Computed values

[DFT-LDA] non-polar orthorhombic (Pbcn) HfO2 with Se on 3.12% of the anion sites, Hf₃₂O₆₂Se₂ supercell, zero stress (remark: not checked against measurements): ΔE relative to the polar Pca2_1 phase = 72.1 meV per formula unit
[RPBE at r²SCAN's lattice] ZB indium(III) phosphide, defect pair of a substitutional nitrogen impurity at the phosphorus site and a substitutional magnesium impurity at the indium site, charge -1, C3v symmetry, local vibrational mode: the 2nd highest of 4, 2-fold degenerate: vibrational wavenumber in the harmonic approximation using a cell with 64 sites and a single k point = 439 cm^-1
[ωB97M-V/SMD//B3LYP-D4] intermediate in the aqueous oxidation of the Si-Ge bond of Si(OH)3-GeH3 (a cluster model of SiGe) by peracetic acid with HF, 3 further explicit waters, etchant at 1 mol/L, its parts already together, multistep oxidation; at this point: adduct: Wiberg bond index of the Si–Ge bond to the leaving group = 0.81, central Si atomic charge (IAO) = 1.57 e, IAO partial charge of the leaving germanium atom = 0.10 e
[r2SCAN meta-GGA] beta-gallium(III) oxide, defect pair of a substitutional tin impurity at the gallium site and a substitutional beryllium impurity at the gallium site, charge state 0, at two Ga sites coordinated by 4 O at 1.84–1.87 Å and 6 O at 1.94–2.08 Å, respectively: Bader effective charge of an individual O atom at a distance of 1.0 Å from the defect center = -1.36 e, Bader effective charge of an individual O atom at a distance of 2.2 Å from the defect center = -1.42 e, mean Bader charge on 2 O atoms at 2.3 Å from the defect centre = -1.29 e, mean Bader charge on 2 O atoms at 2.8 Å from the defect centre = -1.40 e, mean Bader charge on 2 Ga atoms at 2.9 Å from the defect centre = 1.99 e, mean Bader charge on 2 O atoms at 3.0 Å from the defect centre = -1.31 e